Calculated properties

initially bare Al(111), then modified (added F: 10.9 per nm²), recoil ejection of AlF from the surface, kick along the outward normal to the group AlF as a whole with ligands that it shared with its neighbours, which has 6 Al-Al and 1 F-Al bonds to the surface and whose Al lies 4.28 Å below the highest atom, 0.83 nm² cell at 0 K, one trajectory after a recoil of 4.375 eV by r2SCAN molecular dynamics => magnetic moment summed over the atomic spheres of the AlF at 13.76 fs 0.00 μB, magnetic moment summed over the atomic spheres of the AlF at 28.19 fs 0.00 μB, magnetic moment summed over the atomic spheres of the AlF at 44.61 fs 0.00 μB, magnetic moment summed over the atomic spheres of the AlF at 70.34 fs 0.00 μB, magnetic moment summed over the atomic spheres of the AlF at 119.37 fs 0.00 μB, magnetic moment summed over the atomic spheres of the AlF at 168.41 fs 0.00 μB